Calculated properties

[rSCAN] rock-salt PbSe (space group Fm-3m), (001) surface, 9.4 Å film: specific surface energy = 0.28 J/m2
[MACE-MPA-0 (machine-learned potential)] IrNi2Au (space group Pmmm), (110) surface, 4.3 Å film: specific surface energy = 1.50 J/m2
[DFT (PBEsol)] bcc Fe (space group Im3̄m), (001)-oriented surface, 4.3 Å thin film (remark: doubtful: it includes the strain energy of another functional's geometry): specific surface energy = 3.24 J/m2 [expt.: Fe (Im-3m): mean surface energy 2 J/m²]
[DFT (PBE)] ScNbB2 (space group Pmn21), (100) surface, 6.3 Å film: specific surface energy = 2.53 J/m2
[rSCAN] zinc-blende CdO, (110)-oriented surface, 5.4 Å thin film (remark: doubtful: it includes the strain energy of another functional's geometry): specific surface energy = 0.93 J/m2 [expt.: CdO (Fm-3m): mean surface energy 0.5 J/m² (rough surface enthalpy from heat of dissolution of powder, heat of solution calorimetry)]
[MEAM (force field)] Co₂FeMn (space group P4mm), (110)-oriented surface, 6.9 Å thin film: specific surface energy = 2.01 J/m2
[DFT (PBEsol)] N₃NbTa₂ (space group Imm2), (010)-oriented surface, 4.5 Å thin film: specific surface energy = 3.50 J/m2
[MACE-MPA-0 (machine-learned potential)] Nb₃O₈Ta (space group Cmmm), (100)-oriented surface, 10.4 Å thin film: specific surface energy = 0.95 J/m2
[PET-MAD-S 1.6 (machine-learned potential)] In2NP (space group P3m1), (11-20) surface, 7.8 Å film: specific surface energy = 0.51 J/m2
[DFT (PBEsol)] AgGeSc (space group P6̄2m), (101̄0)-oriented surface, 9.8 Å thin film: specific surface energy = 1.63 J/m2
[PET-OMat-S (machine-learned potential)] CGeSi₂ (space group P6₃mc), (112̄0)-oriented surface, 8.6 Å thin film: specific surface energy = 0.28 J/m2
[PET-MAD-S 1.6 (machine-learned potential)] HfO₄Zr (space group I4₁/a), (110)-oriented surface, 7.2 Å thin film: specific surface energy = 1.23 J/m2